Compound & System & Method & Remark & Result \\
\hline
wurtzite CoO(0001) with 5.7 bridging OH per nm² (a model of cobalt's native oxide) & reaction EtOH → OEt* + H* (by O-H scission; EtOH = ethanol), 1.40 nm² cell, gas at 10 Pa & transition-state theory on r²SCAN+rVV10 & this method missed its lab check on sticking probabilities; includes a rearrangement of the surface; no saddle was found; the product can fall back, so it assumes a further step that takes 1 s & log10(r_net / s⁻¹) per site at 150 °C, competing reactions neglected 2.0; log10(r_net / s⁻¹) per site at 250 °C, competing reactions neglected -1.0; log10(r_net / s⁻¹) per site at 350 °C, competing reactions neglected -2.9; log10(r_net / s⁻¹) per site at 450 °C, competing reactions neglected -4.4 \\
amorphous HfO2 with 6.7 OH/nm² & reaction O-H* + Hf(NMe2)4 → O-Hf(NMe2)3* + HNMe2 (Hf(NMe2)4 = tetrakis(dimethylamido)hafnium) at a full inhibitor layer of isopropanol (bound by iPrOH + OH* → C3H7O* + H2O; 5.0 per nm²), 1.19 nm² cell, gas at 10 Pa & transition-state theory on HSE06-D3(BJ)//r²SCAN+rVV10 & not checked against measurements; from a constrained structure, not a true saddle; one patch of a glass that a learned potential made; the final products' energy is unknown; with estimated vibrations & log10(r_net / s⁻¹) per site at 150 °C, competing reactions neglected -49.0; log10(r_net / s⁻¹) per site at 250 °C, competing reactions neglected -40.7; log10(r_net / s⁻¹) per site at 350 °C, competing reactions neglected -35.0 \\
bare TiN(100) surface & reaction [C7H8N]* + MoO2Cl2 → Cl* + [C7H8N]MoO2Cl at a full inhibitor layer of p-toluidine (bound by toluidine → C7H8N* + ½ H2; 5.6 per nm²), less one molecule per cell,, 1.78 nm² cell, gas at 10 Pa & transition-state theory on rev-vdW-DF2//r²SCAN+rVV10 & not checked against measurements; from a constrained structure, not a true saddle; in the adsorbed product the ligand only bridges to the surface; the top may be a constrained point on the way into the layer; with estimated vibrations & log10(r_net / s⁻¹) per site at 250 °C, competing reactions neglected -17.1; log10(r_net / s⁻¹) per site at 400 °C, competing reactions neglected -13.7; log10(r_net / s⁻¹) per site at 550 °C, competing reactions neglected -11.5 \\
amorphous Al2O3 with 7.2 OH/nm² & reaction O-H* + SiPh(OMe)3 → O-SiPh(OMe)2* + MeOH (SiPh(OMe)3 = trimethoxy(phenyl)silane), 2.22 nm² cell, gas at 10 Pa & transition-state theory on optB88-vdW//r²SCAN+rVV10 & r2SCAN+rVV10 missed its lab check on sticking probabilities; a higher saddle may lie on the way; an unconfirmed saddle; from a constrained structure, not a true saddle; one patch of a glass that a learned potential made; the saddle may be that of another motion; the slab has a lower form & log10(r_net / s⁻¹) per site at 150 °C, competing reactions neglected -2.3; log10(r_net / s⁻¹) per site at 250 °C, competing reactions neglected -0.1; log10(r_net / s⁻¹) per site at 350 °C, competing reactions neglected -0.7; log10(r_net / s⁻¹) per site at 450 °C, competing reactions neglected -1.3 \\
clean Cu(111) & reaction Ru(tmm)(CO)3 → Ru(CO)3* + tmm* (Ru(tmm)(CO)3 = tricarbonyl(trimethylenemethane)ruthenium), 0.88 nm² cell, gas at 10 Pa & transition-state theory on rev-vdW-DF2//r²SCAN+rVV10 & this method missed its lab check on sticking probabilities; a lower, reacted state exists; crowded by its periodic images; the product can fall back, so it assumes a further step that takes 1 s; the saddle covers only part of the step; the saddle may be that of another motion; with estimated vibrations & log10(r_net / s⁻¹) per site at 150 °C, competing reactions neglected -2.4; log10(r_net / s⁻¹) per site at 250 °C, competing reactions neglected -4.5; log10(r_net / s⁻¹) per site at 350 °C, competing reactions neglected -5.9; log10(r_net / s⁻¹) per site at 450 °C, competing reactions neglected -6.8 \\
methyl-terminated amorphous SiO2 with residual OH (2.8 Si-CH3 and 1.4 OH per nm²), a model of SiOCH & reaction O-H* + TiI4 → O-TiI3* + HI at a full inhibitor layer of (dimethylamino)trimethylsilane (bound by SiMe3(NMe2) + H* → SiC3H9* + C2H7N; 0.7 per nm²), 1.45 nm² cell, gas at 10 Pa & transition-state theory on optB88-vdW//r²SCAN+rVV10 & not checked against measurements; one patch of a glass that a learned potential made; the slab may have a lower form; with estimated vibrations & log10(r_net / s⁻¹) per site at 250 °C, competing reactions neglected -2.5; log10(r_net / s⁻¹) per site at 400 °C, competing reactions neglected -2.0; log10(r_net / s⁻¹) per site at 550 °C, competing reactions neglected -1.7 \\
clean W(110) & reaction MoCl5 → MoCl4* + Cl* at a full inhibitor layer of CF3C2H4SH (bound by CF3C2H4SH → C3H4SF3* + ½ H2; 6.1 per nm²), 1.48 nm² cell, gas at 10 Pa & transition-state theory on r²SCAN+rVV10 & not checked against measurements; an inhibitor lifts off the surface, over an unknown barrier; from a constrained structure, not a true saddle; includes a rearrangement of the surface; the final products' energy is unknown; the inhibitors move aside, over an unknown barrier; the top may be a constrained point on the way into the layer; with estimated vibrations & log10(r_net / s⁻¹) per site at 250 °C, competing reactions neglected -33.6; log10(r_net / s⁻¹) per site at 400 °C, competing reactions neglected -26.4; log10(r_net / s⁻¹) per site at 550 °C, competing reactions neglected -21.8 \\
amorphous Si3N4 with 4.3 NH2 and 4.3 NH per nm² & reaction N-[C6H12BO2]* + Hf(NMe2)4 → N-Hf(NMe2)3* + [C6H12BO2]NMe2 (Hf(NMe2)4 = tetrakis(dimethylamido)hafnium) at a full inhibitor layer of pinacolborane (bound by HBpin + H* → BC6H12O2* + H2; 1.7 per nm²), less one molecule per cell,, 1.16 nm² cell, gas at 10 Pa & transition-state theory on r²SCAN+rVV10 & not checked against measurements; crowded by its periodic images; its edge-sharing tetrahedra may be unusually reactive; one patch of a glass that a learned potential made; the slab has a lower form; with estimated vibrations & log10(r_net / s⁻¹) per site at 150 °C, competing reactions neglected -21.8; log10(r_net / s⁻¹) per site at 250 °C, competing reactions neglected -19.1; log10(r_net / s⁻¹) per site at 350 °C, competing reactions neglected -17.3 \\
hydroxyl-covered wurtzite ZnO(0001) (bridging OH coverage 5.6 nm⁻²) & reaction [C6H5N]H* + Hf(NMe2)4 → [C6H5N]Hf(NMe2)3* + HNMe2 (Hf(NMe2)4 = tetrakis(dimethylamido)hafnium) at a full inhibitor layer of aniline (bound by aniline + OH* → C6H6N* + H2O; 4.9 per nm²), 1.44 nm² cell, gas at 10 Pa & transition-state theory on HSE06-D3(BJ)//r²SCAN+rVV10 & not checked against measurements; from a constrained structure, not a true saddle; the final products' energy is unknown; the polar slab has an unscreened field; with estimated vibrations & log10(r_net / s⁻¹) per site at 150 °C, competing reactions neglected -91.9; log10(r_net / s⁻¹) per site at 250 °C, competing reactions neglected -75.8; log10(r_net / s⁻¹) per site at 350 °C, competing reactions neglected -64.8 \\
clean Ru(0001) & reaction RuO4 → RuO3* + O* at a full inhibitor layer of octylphosphonic acid (bound by OctPO3H2 → PC8H18O3* + ½ H2; 5.7 per nm²), less one molecule per cell,, 1.57 nm² cell, gas at 10 Pa & transition-state theory on rev-vdW-DF2//r²SCAN+rVV10 & not checked against measurements; a structure isn't fully relaxed; from a constrained structure, not a true saddle; other bonds change too; the adsorbed precursor is ionized, so this holds only at about one per cell; the reference layer relaxed to a lower form; the top may be a constrained point on the way into the layer; with estimated vibrations & log10(r_net / s⁻¹) per site at 150 °C, competing reactions neglected 4.3; log10(r_net / s⁻¹) per site at 250 °C, competing reactions neglected 4.3; log10(r_net / s⁻¹) per site at 350 °C, competing reactions neglected 4.2 \\
amorphous WO3, OH coverage 4.1 nm⁻² (native WOx model) & reaction O-H* + Ru(EtCp)2 → O-Ru(EtCp)* + EtCpH (Ru(EtCp)2 = bis(ethylcyclopentadienyl)ruthenium) at a full inhibitor layer of 3-hexyne (bound by hexyne + H* → C6H11*; 2.7 per nm²), less one molecule per cell,, 1.46 nm² cell, gas at 10 Pa & transition-state theory on optB88-vdW//r²SCAN+rVV10 & not checked against measurements; from a constrained structure, not a true saddle; one patch of a glass that a learned potential made; the separated products may be too high; with estimated vibrations & log10(r_net / s⁻¹) per site at 150 °C, competing reactions neglected -11.8; log10(r_net / s⁻¹) per site at 250 °C, competing reactions neglected -9.5; log10(r_net / s⁻¹) per site at 350 °C, competing reactions neglected -8.2 \\